Calculated properties

With r2SCAN, we obtain for copper zirconium selenide (Cu<sub>4</sub>ZrSe<sub>4</sub>) (P2/m) a density of 6.37 g/cm^3, an energy relative to the most stable decomposition products of 55 meV atom⁻¹ and a cohesive energy per atom of 4.08 eV per atom.
Calculations on α-AlF3 (R-3c) with r2SCAN yield a density of 3.24 g/cm^3, an energy relative to the most stable decomposition products of -3833 meV atom⁻¹ and a cohesive energy per atom of 5.43 eV per atom. In experiments on it, the density is 3.07 g/cm³ (288 to 298 K) and the cohesive energy is 5.35 eV per atom (heats of formation).
With r2SCAN, we obtain for chromium aluminum germanide (CrAlGe) (F222) a density of 5.79 g/cm^3, an energy relative to the most stable decomposition products of 152 meV atom⁻¹, a cohesive energy per atom of 3.65 eV per atom and a N(E<sub>F</sub>) of 0.38 per eV per atom.
With r2SCAN, we obtain for Rh6Ga5 (Immm) a density of 10.31 g/cm^3, an energy relative to the most stable decomposition products of 8 meV atom⁻¹, a cohesive energy per atom of 4.91 eV per atom and a N(E<sub>F</sub>) of 0.29 per eV per atom.